TaV5Rh2 (P-4m2), -2% equibiaxial strain in (001); PBEsol+SOC (remark: doubtful: the average over energy may be far from the value at the Fermi level itself, and can even change the other way); electronic density of states near the Fermi level (within about 0.2 eV): 0.846 states/eV per atom
Sr3Hg2P4 (C2/m); PBEsol; cell volume per atom: 24.0 A^3/atom
Ti4IrAu (P4/mmm); PBEsol; E_f: -0.54 eV atom⁻¹
C2H2N6O4 (P21/c); EV93 (remark: doubtful); hole effective mass (harmonic mean over directions): 7.373 m0
MgScCuZn (P4/nmm); PBEsol; electronic density of states near the Fermi level (within about 0.4 eV): 0.482 states/eV per atom
Ca4Cu3Zn (Pmm2); LDA; electronic density of states near the Fermi level (within about 0.2 eV): 0.614 states/eV per atom
Ca2GaO3Br (P4/nmm), at a pressure of 9 GPa; vdW-DF2; calculated E_g^dir: 3.788 eV
C6H7NS3 (P21/m); HSE06+D3; calculated bandgap: 2.50 eV
BaSr2Ti3O9 (P4/mmm), +1% equibiaxial strain in (100); LDA+U; strain energy E_s: 3.007 meV per atom; mean in-plane stress σ_∥ (positive = tensile): 3.949 GPa
PbGe3SSe3 (Cm), -0.75% [010] uniaxial strain; r²SCAN+rVV10; cell volume per atom: 24.0 A^3/atom
ScNbInC (P-3m1); MACE-MPA-0 (machine-learned potential); elastic stiffness constant C44: 57.70 GPa; Poisson's ratio (Voigt–Reuss–Hill average): 0.263; aggregate compressional wave velocity V_P: 5.566 km/s; speed of sound (shear waves, polycrystal): 3.156 km/s; θ_D from elastic constants: 403.6 K
Ga8P7Sb (I-42m), -1.6% equibiaxial strain in (001); PBEsol; hole effective mass (harmonic mean over directions): 0.194 m0; strain energy E_s: 4.804 meV per atom; mean in-plane stress σ_∥ (positive = tensile): -2.220 GPa